Computed values

orthorhombic VRu (Cmmm, #65) / DFT (PBEsol) / density of states within about 0.2 eV of the Fermi energy: 1.514 states/eV per atom / average vF: 2.742 10⁵ m/s
orthorhombic HfMo3CN3 (Amm2, #38) / HSE06 hybrid DFT / density of states within about 0.2 eV of the Fermi energy: 0.334 states/eV per atom
rhombohedral LaLiAuAg (R3m, #160), fixed LaPdAuAg cell / r2SCAN+SOC / density of states within about 0.2 eV of the Fermi energy: 0.828 states/eV per atom / average vF: 2.617 10⁵ m/s
hexagonal BaNiGa (P63/mmc, #194) / DFT-LDA / density of states within about 0.2 eV of the Fermi energy: 0.976 states/eV per atom
orthorhombic NbAu (Cmme, #67) / mBEEF / density of states within about 0.2 eV of the Fermi energy: 0.603 states/eV per atom / average vF: 5.401 10⁵ m/s
hexagonal Sc3GaO (P63/mmc, #194) / r2SCAN+D3(BJ) (remark: doubtful: the average over energy may be far from the value at the Fermi level itself, and can even change the other way) / density of states within about 0.2 eV of the Fermi energy: 0.980 states/eV per atom
cubic InPd2Cu (Fm-3m, #225) / HISS+SOC / density of states within about 0.2 eV of the Fermi energy: 0.304 states/eV per atom / average vF: 10.61 10⁵ m/s
orthorhombic TiHf3B4 (Pmm2, #25) / optB86b-vdW / density of states within about 0.2 eV of the Fermi energy: 0.593 states/eV per atom
L10 TaIr / r2SCAN-L / density of states within about 0.2 eV of the Fermi energy: 0.753 states/eV per atom / average vF: 6.208 10⁵ m/s
orthorhombic LaNi2SbAs (Cmcm, #63) / DFT (PBEsol) / density of states within about 0.2 eV of the Fermi energy: 0.413 states/eV per atom
V2Os (P-3m1) / WC / density of states within about 0.2 eV of the Fermi energy: 0.585 states/eV per atom
hexagonal MnIn (P6/mmm, #191), -1% [11-20] uniaxial strain / optB86b-vdW / density of states within about 0.2 eV of the Fermi energy: 1.202 states/eV per atom / spin polarisation near the Fermi level: -57.66 % / largest atomic spin magnetic moment: 3.083 μ_B
LaYSeP (R3m) / HSE12s / density of states within about 0.2 eV of the Fermi energy: 0.312 states/eV per atom / average vF: 7.254 10⁵ m/s
orthorhombic HfTiPt2W2 (Imm2, #44) / DFT (PBEsol) / density of states within about 0.2 eV of the Fermi energy: 1.047 states/eV per atom
trigonal YTi2N3 (P-3m1, #164), fixed YZr2N3 cell / r2SCAN+D3(BJ)-ATM / density of states within about 0.2 eV of the Fermi energy: 0.399 states/eV per atom
monoclinic GeSbTe3 (P21/m, #11) / r2SCAN+rVV10 (remark: doubtful) / density of states within about 0.2 eV of the Fermi energy: 0.532 states/eV per atom
tetragonal LaRuRh2B (P4/mmm, #123) / OFR2 / density of states within about 0.2 eV of the Fermi energy: 0.715 states/eV per atom
monoclinic TiIn (P21/m, #11) / rMS-RPBEl / density of states within about 0.2 eV of the Fermi energy: 1.058 states/eV per atom
rutile niobium dioxide, fixed MoO2 cell / HSE06 hybrid DFT / density of states within about 0.2 eV of the Fermi energy: 0.490 states/eV per atom
monoclinic Ta3W (P2/m, #10) / revTPSS / density of states within about 0.2 eV of the Fermi energy: 0.998 states/eV per atom / average vF: 4.871 10⁵ m/s
tetragonal Co4Si (I4/m, #87) / WC / density of states within about 0.2 eV of the Fermi energy: 1.326 states/eV per atom / spin polarisation near the Fermi level: -55.37 % / largest atomic spin magnetic moment: 1.205 μ_B
rhombohedral silver indium selenide (AgInSe2) (R-3m, #166) / DFT-LDA / density of states within about 0.2 eV of the Fermi energy: 0.376 states/eV per atom / average vF: 4.707 10⁵ m/s
tetragonal BaPtCd3 (I4mm, #107) / HSE06 hybrid DFT / density of states within about 0.2 eV of the Fermi energy: 0.407 states/eV per atom
tetragonal AlRh (I41/amd, #141) / DFT-LDA / density of states within about 0.2 eV of the Fermi energy: 0.797 states/eV per atom / average vF: 4.074 10⁵ m/s
trigonal SnPt2Se6 (P-3m1, #164), (0001) biaxial strain, ε∥ = +1.5%, ε⊥ = 0 / r2SCAN+D3(BJ)+SOC / density of states within about 0.2 eV of the Fermi energy: 0.093 states/eV per atom / elastic strain energy: 6.210 meV per atom / average in-plane stress (tensile positive): 2.803 GPa
tetragonal SnTe3 (P4/mmm, #123) / r2SCAN+SOC (remark: doubtful) / density of states within about 0.2 eV of the Fermi energy: 0.502 states/eV per atom
tetragonal LaCoNiAs2 (I-4m2, #119) / DFT (PBEsol) / density of states within about 0.2 eV of the Fermi energy: 0.908 states/eV per atom / spin polarisation near the Fermi level: -41.24 % / G_VRH: 43.12 GPa / E_VRH: 114.8 GPa / second-order elastic constant C11: 218.1 GPa / second-order elastic constant C12: 64.27 GPa
tetragonal GdSnN (P4/nmm, #129) / optB86b-vdW+U / density of states within about 0.2 eV of the Fermi energy: 0.519 states/eV per atom / spin polarisation near the Fermi level: 7.30 % / largest atomic spin magnetic moment: 6.829 μ_B
NaCl-type indium phosphide / DFT-LDA / density of states within about 0.2 eV of the Fermi energy: 0.515 states/eV per atom / average vF: 7.821 10⁵ m/s
monoclinic Ca3CoC4 (C2/m, #12), -1% (100) biaxial strain / r2SCAN meta-GGA / density of states within about 0.2 eV of the Fermi energy: 0.310 states/eV per atom / elastic strain energy: 0.806 meV per atom / average in-plane stress (tensile positive): -0.880 GPa
ScHf2N3 (P-3m1) / HSE06 hybrid DFT / density of states within about 0.2 eV of the Fermi energy: 0.205 states/eV per atom / G_VRH: 183.5 GPa / E_VRH: 445.6 GPa / second-order elastic constant C11: 500.6 GPa / second-order elastic constant C12: 136.8 GPa / second-order elastic constant C13: 144.4 GPa
tetragonal Sc2MgZn (P4/mmm, #123) / AM05 / density of states within about 0.2 eV of the Fermi energy: 1.017 states/eV per atom